Crystal  Space group  Case  Functional  Remark  Result
trigonal In4TeSeS2  P3m1  neutral In vacancy (site 1 of 4), 32-atom supercell  vdW-DF-C09  doubtful  M_tot per cell 0.111 Bohr magnetons; maximum local spin moment 0.048 Bohr magnetons
cubic Cs2CuF6  Fm-3m  Rb replacing Cs, with 25% rubidium  TPSS  -  M_tot per cell 2 Bohr magnetons; maximum local spin moment 0.496 Bohr magnetons
monoclinic ZnS  Cm  Sb replacing S (site 1 of 5), sublattice concentration 1/15  DFT (LDA)  doubtful: the moment doesn't fit the electron count, so bands are partly filled on this k-mesh  M_tot per cell 0.656 Bohr magnetons; maximum local spin moment 0.286 Bohr magnetons
gamma-Ge3N4  -  In replacing Ge (4-fold site), with 8.33% indium  DFT (LDA)  doubtful: the moment doesn't fit the electron count, so bands are partly filled on this k-mesh  M_tot per cell 0.800 Bohr magnetons; maximum local spin moment 0.098 Bohr magnetons
tetragonal AlB2N3  I-4m2  Cd replacing Al, sublattice concentration 1/5  PBE+D3(BJ)  -  M_tot per cell 0.999 Bohr magnetons; maximum local spin moment 0.110 Bohr magnetons
Mg5ZnO6  C2/m  neutral Mg vacancy (site 2 of 3), 36-atom cell  PBE+D3(BJ)  -  M_tot per cell 2 Bohr magnetons; maximum local spin moment 0.272 Bohr magnetons
high-temperature tetragonal NbPO5  -  neutral O vacancy (next to 1 Nb), 28-atom supercell  optB88-vdW  -  M_tot per cell 2 Bohr magnetons; maximum local spin moment 1.108 Bohr magnetons
trigonal K2NaCl3  P-3m1  Se replacing Cl (next to 6 K), biaxially strained by +1.5% in the (0001) plane ({111} in cubic notation), 8.33% replaced by selenium  DFT-PBEsol  -  M_tot per cell 1 Bohr magnetons; maximum local spin moment 0.352 Bohr magnetons
K3Na3B2S6  P-1  neutral B-on-S antisite (site 1 of 3), 28-atom cell  DFT-PBE  -  M_tot per cell 1 Bohr magnetons; maximum local spin moment 0.517 Bohr magnetons
HfO2  P42/nmc  N substituting for O, under +1% of biaxial strain in the (001) plane, 12.5% N  DFT-PBE  -  M_tot per cell 1 Bohr magnetons; maximum local spin moment 0.504 Bohr magnetons
orthorhombic ordered Hf0.75Zr0.25O2  Pmm2  In replacing Hf (site 2 of 2), sublattice concentration 1/6  DFT-PBEsol  doubtful: the moment doesn't fit the electron count, so bands are partly filled on this k-mesh  M_tot per cell 0.839 Bohr magnetons; maximum local spin moment 0.114 Bohr magnetons
cubic perovskite SrSiO3  -  Sb replacing Si, sublattice concentration 1/8  PBEsol+D3(BJ)  doubtful  M_tot per cell 0.478 Bohr magnetons; maximum local spin moment 0.146 Bohr magnetons
rhombohedral ordered Sc0.6In0.4N  R-3m  neutral Sc vacancy (site 1 of 2), 30-atom supercell  DFT (LDA)  doubtful: the moment doesn't fit the electron count, so bands are partly filled on this k-mesh  M_tot per cell 2.074 Bohr magnetons; maximum local spin moment 0.305 Bohr magnetons
ice VIII (H2O)  -  N replacing O, with 6.25% nitrogen  vdW-DF-C09  -  M_tot per cell 1 Bohr magnetons; maximum local spin moment 0.390 Bohr magnetons
C15 NbCo2  -  neutral Nb-on-Co antisite defect, 24-atom supercell  DFT-PBEsol  doubtful  M_tot per cell 0.031 Bohr magnetons
hexagonal InGa2N3  P6_3mc  neutral In vacancy, 36-atom supercell  DFT-r2SCAN  -  M_tot per cell 3 Bohr magnetons; maximum local spin moment 0.529 Bohr magnetons